Calculated properties

titanium(III) nitride (TiN), under 3 GPa pressure / GFN1-xTB (tight binding) (remark: without LO-TO splitting) / highest Γ-point phonon frequency: 294 cm⁻¹
boron nitride (BN), 2D form / PET-OMAD-S+D3(BJ) (machine-learned potential) (remark: without LO-TO splitting) / highest Γ-point phonon frequency: 1342 cm⁻¹